compound & symmetry & system & method & remark & substitution energy [eV] \\
\hline
LaOs4Y & F-43m & Zr incorporated on the Y sublattice (Zr_Y), 1 of 4 replaced & r2SCAN meta-GGA & - & 0.1 \\
BiO4Pd2 & P-1 & Pb incorporated on the Bi sublattice (Pb_Bi), 1 of 4 replaced & SevenNet-l3i5 (machine-learned potential) & - & 0.4 \\
Co3Ti2Y & P4/mmm & vanadium incorporated on the Ti sublattice, 1 of 8 replaced & DFT (PBEsol) & doubtful: the cells may be in different spin or electronic states, so their differences needn't come from the stated change & 0.6 \\
Ba4CuPdZn2 & P-6m2 & Li incorporated on the Zn sublattice (Li_Zn) (next to 3 Pd), 1 of 8 replaced & MACE-MPA-0 (machine-learned potential) & - & 0.4 \\
W3MoS7Se & Pm & Br substituting for S (site 6 of 7), 1 in 28 & r2SCAN+SOC & doubtful: it includes the strain energy of another functional's geometry & 2.1 \\
As2BiLa4Sb & P2/m & Lu incorporated on the La sublattice (Lu_La) (next to 3 As, 2 Bi and 1 Sb), 1 of 16 replaced & SevenNet-0 (machine-learned potential) & - & 0.5 \\
Ta3Sn & Pm-3n & As substituting for Sn, 1 in 8 & MACE-MPA-0 (machine-learned potential) & - & -0.2 \\
B2Li2S5 & Cmcm & Ge incorporated on the B sublattice (Ge_B), 1 of 8 replaced & LAK & doubtful: it includes the strain energy of another functional's geometry & 1.9 \\
cubic BaSi2 & - & Rb incorporated on the Ba sublattice (Rb_Ba), 1 of 8 replaced & AM05 & doubtful: it includes the strain energy of another functional's geometry & 1.4 \\
Mo2Si4TaTi & Pmm2 & vanadium incorporated on the Mo sublattice (next to 2 Mo, 6 Si and 4 Ta), 1 of 8 replaced & optB88-vdW & doubtful: it includes the strain energy of another functional's geometry & -0.2 \\
AgPt3 & P-6m2 & Au incorporated on the Ag sublattice (Au_Ag), 1 of 9 replaced & r2SCAN meta-GGA & - & 0.1 \\
Al5CoNi2Ru2 & P4/mmm & Mo incorporated on the Ru sublattice (Mo_Ru), 1 of 8 replaced & r2SCAN meta-GGA & - & 1.9 \\
orthorhombic PtSi & - & Ag incorporated on the Pt sublattice (Ag_Pt), 1 of 16 replaced & WC & doubtful: it includes the strain energy of another functional's geometry & 2.2 \\
Au4Si & C2221 & Ge incorporated on the Si sublattice (Ge_Si), 1 of 6 replaced & r2SCAN+SOC & doubtful: it includes the strain energy of another functional's geometry & 0.5 \\
ZrSnS3Se & Imm2 & Pb substituting for Sn, 1 in 4 & r2SCAN meta-GGA & - & 1.1 \\
Co3Si4Zr2 & P21/c & Ta incorporated on the Zr sublattice (Ta_Zr), 1 of 8 replaced & DFT (PBEsol) & - & 0.9 \\
I3Ru & P63/mcm & Mn incorporated on the Ru sublattice (Mn_Ru), 1 of 6 replaced & rVV10 & - & -1.0 \\
Mg6PtRh2 & P-3m1 & Ir incorporated on the Pt sublattice (Ir_Pt), 1 of 4 replaced & r2SCAN meta-GGA & - & 1.1 \\
V4Cr3Ir & P4/mmm & Hf substituting for V, 1 in 16 & r2SCAN+SOC & doubtful: it includes the strain energy of another functional's geometry & 0.9 \\
Co2Pd3Ni3 & Cm & Cu substituting for Pd (next to 4 Co, 5 Ni and 3 Pd), 1 in 9 & DFT (PBEsol) & - & 0.1 \\
NiTi & Pnma & Nb incorporated on the Ti sublattice (Nb_Ti), 1 of 16 replaced & HSE06 hybrid DFT & doubtful: it includes the strain energy of another functional's geometry & 0.8 \\
zinc-blende GaP & F-43m & Br substituting for P, 1 in 16 & WC & doubtful: it includes the strain energy of another functional's geometry & 2.1 \\
Cu7GaSi2 & I4/mmm & Pb incorporated on the Ga sublattice (Pb_Ga), 1 of 5 replaced & r2SCAN meta-GGA & - & 1.0 \\
Zr5Te6 & P-3m1 & S substituting for Te (site 3 of 3), 1 in 18 & HSE06 hybrid DFT & - & -0.8 \\
C2Hf3N5Nb4 & P1 & Se incorporated on the N sublattice (Se_N) (site 3 of 5), 1 of 10 replaced & DFT-LDA & doubtful: it includes the strain energy of another functional's geometry & 5.6 \\
Ga3Rh2Sr2 & C2/m & Ni incorporated on the Rh sublattice (Ni_Rh), 1 of 8 replaced & SevenNet-0 (machine-learned potential) & doubtful: it relaxed to a cell whose proportions differ from the given one's by over 8% & 0.7 \\
AsCaPt & Pmc21 & Hf incorporated on the Ca sublattice (Hf_Ca) (next to 4 As and 6 Pt), 1 of 8 replaced & PET-OMAD-S (machine-learned potential) & - & 0.3 \\
Mo2S5Se3Sn2 & Cm & P incorporated on the S sublattice (P_S) (next to 3 Sn), 1 of 15 replaced & r2SCAN+rVV10 & - & 1.6 \\
As2Bi4Se3 & P-3m1 & Sn incorporated on the As sublattice (Sn_As), 1 of 8 replaced & PET-MAD-S 1.6 (machine-learned potential) & doubtful: it includes the strain energy of another functional's geometry & 1.1 \\
Ba2Zn2Al & C2/m & Ag substituting for Zn (9-fold site), 1 in 12 & DFT (PBEsol) & - & -0.2 \\
Zr2NbRh & P4/mmm & Ni substituting for Rh, 1 in 8 & r2SCAN meta-GGA & - & 1.1 \\
SSe & P212121 & Sb incorporated on the Se sublattice (Sb_Se) (site 2 of 2), 1 of 16 replaced & r2SCAN+D3(BJ) & - & 0.2 \\